## orthorhombic Bi2FeAlO6 (space group #25), -1% isotropic strain within the (001) plane
r2SCAN+rVV10 results
remark: not the ground state
magnetization M: 0.50 Bohr magnetons per atom

## orthorhombic Nb2MnSi6 (space group #21), +1% isotropic strain within the (001) plane
LDA results
magnetization M: 0.08 Bohr magnetons per atom

## rhombohedral Mn3FeSi4 (space group #146)
LDA results
magnetization M: 0.36 Bohr magnetons per atom

## CdI2-type FeI2, +1% isotropic strain within the (0001) plane
rev-vdW-DF2 results
magnetization M: 0.00 Bohr magnetons per atom

## CoNiGe2 (space group Pmm2), on the lattice of CoNiSn2
PBEsol results
magnetization M: 0.15 Bohr magnetons per atom

## monoclinic Nb4MnC2S4 (space group #10), ε = +3% along [100], all other strain components zero
PBEsol results
magnetization M: 0.18 Bohr magnetons per atom

## orthorhombic SrCaTiMnO6 (space group #47)
PBE results
magnetization M: 0.30 Bohr magnetons per atom

## cubic FeMn (space group #221)
r2SCAN results
magnetization M: 1.51 Bohr magnetons per atom

## rhombohedral Cu2Cl3 (space group #167)
PBEsol results
magnetization M: 0.20 Bohr magnetons per atom

## tetragonal FePt2Ni9 (space group #123)
PBE results
magnetization M: 0.79 Bohr magnetons per atom

## MnFePt3Ni3 (space group P-4m2)
PBE results
magnetization M: 1.25 Bohr magnetons per atom

## C15 ZrCo2 (space group Fd-3m), spins ferromagnetic
PW91 results
magnetization M: 0.00 Bohr magnetons per atom